compound; system; method; remark; result
gaseous TiCl4; name: titanium tetrachloride; B2GP-PLYP-D3(BJ)//ωB97X-D3(BJ); -; vertical IP 11.67 eV
gaseous Mg(thd); name: (2,2,6,6-tetramethyl-3,5-heptanedionato)magnesium; PBE0-D3(BJ)//ωB97X-D3(BJ); not checked against measurements; "vertical IP 6.26 eV; adiabatic ionization potential 5.95 eV; vertical electron affinity 0.41 eV; adiabatic electron affinity 0.59 eV; VDE (anion) 0.78 eV"
gaseous SnH2F; name: fluorodihydridotin; ωB97M-V//ωB97X-D3(BJ); not checked against measurements; "vertical IP 9.03 eV; adiabatic ionization potential 8.04 eV; vertical electron affinity 1.75 eV; adiabatic electron affinity 2.35 eV; VDE (anion) 2.78 eV"
gaseous POBr2; name: dibromooxophosphorus; B2GP-PLYP-D3(BJ)//ωB97X-D3(BJ); not checked against measurements; "vertical IP 9.59 eV; adiabatic ionization potential 8.60 eV; vertical electron affinity 2.81 eV; adiabatic electron affinity 3.74 eV; VDE (anion) 4.32 eV"